Computed values

1. amorphous InGaZnO_x (In/Ga/Zn molar ratio 10/1/1), In atom (bonded to 5 O; 2.95 Å from the defect) at interstitial H (charge +1; as a hydroxyl; nearest metals Zn at 2.5 Å, In at 2.8 Å, In at 2.9 Å, In at 2.9 Å and In at 3.0 Å): r2SCAN (remark: such values missed their lab check, which had only other elements; a learned potential made the glass) ¹¹⁵In NMR quadrupolar coupling parameter C_Q -210 MHz, electric-field-gradient (EFG) asymmetry η 0.57
2. a-In-Zn-O (cation ratio In:Zn = 5:1), In atom (with a share of the trapped electrons; neighbours O at 2.09, 2.10, 2.12 and 2.22 Å; nearest metal In at 2.90 Å; 1.9 Å from the defect) at an O vacancy (charge 0; the missing O was bonded to 4 In; nearest metals In at 1.9 Å, In at 1.9 Å, In at 2.3 Å, In at 2.4 Å and In at 3.8 Å): r2SCAN (remark: such values missed their lab check, which had only other elements; a learned potential made the glass; it may ionize in a larger cell) ¹¹⁵In NMR quadrupolar coupling parameter C_Q -79 MHz, electric-field-gradient (EFG) asymmetry η 0.81
3. a-In-Ga-O (cation ratio In:Ga = 2:1), In atom (bonded to 6 O; 3.50 Å from the defect) at interstitial H (charge +1; as a hydroxyl; nearest metals In at 2.6 Å, In at 2.6 Å, In at 2.8 Å, Ga at 2.8 Å and Ga at 3.0 Å): r2SCAN (remark: such values missed their lab check, which had only other elements; a learned potential made the glass; the sign means little, as η is near 1) ¹¹⁵In NMR quadrupolar coupling parameter C_Q 211 MHz, electric-field-gradient (EFG) asymmetry η 0.95
4. a-In-Zn-O (cation ratio In:Zn = 2:1), In atom (bonded to 5 O and 1 H; to 6 O without the defect; 2.40 Å from the defect) at an O vacancy holding two H (charge 0; as two H on metals; the missing O was bonded to 4 In; nearest metals In at 1.7 Å, In at 2.4 Å, In at 2.4 Å, In at 2.8 Å and Zn at 3.7 Å): LAK on r²SCAN geometries (remark: such values missed their lab check, which had only other elements; a learned potential made the glass; includes a lasting rearrangement of the glass) ¹¹⁵In NMR quadrupolar coupling parameter C_Q -88 MHz